Crystal	Space group	System	Method	Calculated band gap [eV]
CaGeO₃ perovskite(001) surface	Pnma, No. 62	film 7.9 angstroms in thickness	hybrid DFT (HSE06)	3.2